1. trigonal Mo$_{2}$WS$_{5}$Te (P3m1), neutral antisite W on the Te sublattice ($\mathrm{W_{Te}}$), simulation box of 36 atoms: rVV10 computed E$_{LUMO}$ − E$_{HOMO}$ 0.000 eV
2. Ga4AlAsSb4 (Cm), neutral Sb-on-Ga antisite (site 2 of 4), 30-atom cell: DFT-HSE06 (remark: doubtful: the k-points may have missed a band edge, or a crossing of bands) computed E$_{LUMO}$ − E$_{HOMO}$ 0.402 eV
3. FeSi-type ruthenium monosilicide, S on the Ru site ($\mathrm{S_{Ru}}$), sublattice concentration 1/16: DFT (LDA) computed E$_{LUMO}$ − E$_{HOMO}$ 0.000 eV
4. monoclinic LuRb$_{3}$F$_{6}$ (C2/m), O on the F site ($\mathrm{O_{F}}$) (3-fold site), sublattice concentration 1/18: DFT-r2SCAN computed E$_{LUMO}$ − E$_{HOMO}$ 1.835 eV